First-principles data

Crystal & Functional & Zero-frequency electronic refractive index & High-frequency relative permittivity & Refractive index at 589 nm & Optical anisotropy Δn in the long-wavelength limit & Δn at 589 nm & Direct absorption onset at α = 1 μm⁻¹ [eV] \\
\hline
2H-niobium disulfide & r2SCAN+rVV10 shifted to the HSE06 gap & 4.80 & 23.1 & 2.91 & 1.757 & 1.102 & 0.63 \\